| compound | symmetry | method | result |
|---|---|---|---|
| monoclinic NaFeCmWO6 | P21, no. 4 | r2SCAN+U | electrons per atom (filled shells, W 5d) 3.0; band centre from the valence band top (filled shells, W 5d) -5.97 eV; electrons per atom (filled shells, O 2p) 5.0; band centre from the valence band top (filled shells, O 2p) -4.10 eV |
| cubic Fe4MnTa | F-43m, no. 216 | r2SCAN | electrons per atom (filled shells, Ta 5d) 4.1; band centre from the Fermi level (filled shells, Ta 5d) -2.60 eV; electrons per atom (filled shells, Mn 3d) 5.6; band centre from the Fermi level (filled shells, Mn 3d) -2.39 eV; electrons per atom (filled shells, Fe 3d) 6.8; band centre from the Fermi level (filled shells, Fe 3d) -2.51 eV |
| orthorhombic Cl3FrLi2 | Pbcn, no. 60 | r2SCAN+rVV10 | electrons per atom (filled shells, Cl 3p) 5.8; band centre from the valence band top (filled shells, Cl 3p) -0.84 eV |
| triclinic Hg2O2Rb | P-1, no. 2 | r2SCAN | electrons per atom (filled shells, Rb 4p) 6.0; band centre from the valence band top (filled shells, Rb 4p) -10.14 eV; electrons per atom (filled shells, Hg 5d) 9.8; band centre from the valence band top (filled shells, Hg 5d) -6.17 eV; electrons per atom (filled shells, O 2p) 5.2; band centre from the valence band top (filled shells, O 2p) -1.91 eV |
| spinel O4Sc2Zn | - | r2SCAN | electrons per atom (filled shells, Zn 3d) 10; band centre from the valence band top (filled shells, Zn 3d) -4.11 eV; electrons per atom (filled shells, Sc 3d) 1.2; band centre from the valence band top (filled shells, Sc 3d) -2.29 eV; electrons per atom (filled shells, O 2p) 5.1; band centre from the valence band top (filled shells, O 2p) -1.89 eV |
| orthorhombic AuLaMgZn2 | Imm2, no. 44 | r2SCAN | electrons per atom (filled shells, La 5d) 2.6; band centre from the Fermi level (filled shells, La 5d) -2.16 eV; electrons per atom (filled shells, La 4f) 0.2; band centre from the Fermi level (filled shells, La 4f) -1.66 eV; electrons per atom (filled shells, Au 5d) 9.7; band centre from the Fermi level (filled shells, Au 5d) -5.09 eV |
| cubic F6K2LiZn | Fm-3m, no. 225 | r2SCAN | electrons per atom (filled shells, K 3p) 6.0; band centre from the Fermi level (filled shells, K 3p) -9.64 eV; electrons per atom (filled shells, Zn 3d) 9.7; band centre from the Fermi level (filled shells, Zn 3d) -4.59 eV; electrons per atom (filled shells, F 2p) 5.7; band centre from the Fermi level (filled shells, F 2p) -1.78 eV |
| tetragonal Ca4Pt | I41/amd, no. 141 | r2SCAN | electrons per atom (filled shells, Pt 5d) 9.6; band centre from the Fermi level (filled shells, Pt 5d) -3.31 eV |
| cubic Ir4Mg3Zr | Im-3m, no. 229 | r2SCAN | electrons per atom (filled shells, Zr 4d) 3.1; band centre from the Fermi level (filled shells, Zr 4d) -3.30 eV; electrons per atom (filled shells, Ir 5d) 8.4; band centre from the Fermi level (filled shells, Ir 5d) -2.40 eV |
| triclinic V(C4O4)(OH)·3H2O | P-1, no. 2 | r2SCAN+U+rVV10 | electrons per atom (filled shells, V 3d) 3.1; band centre from the valence band top (filled shells, V 3d) -2.29 eV; electrons per atom (filled shells, H 1s) 0.4; band centre from the valence band top (filled shells, H 1s) -8.53 eV; electrons per atom (filled shells, C 2p) 2.2; band centre from the valence band top (filled shells, C 2p) -6.41 eV |
| monoclinic C7H4N2O2Se | P21, no. 4 | r2SCAN+rVV10 | electrons per atom (filled shells, C 2p) 2.7; band centre from the valence band top (filled shells, C 2p) -4.60 eV; electrons per atom (filled shells, H 1s) 0.7; band centre from the valence band top (filled shells, H 1s) -5.62 eV; electrons per atom (filled shells, O 2p) 4.3; band centre from the valence band top (filled shells, O 2p) -3.97 eV |
| monoclinic CoInZr3 | C2/m, no. 12 | r2SCAN | electrons per atom (filled shells, In 5p) 2.2; band centre from the Fermi level (filled shells, In 5p) -2.89 eV |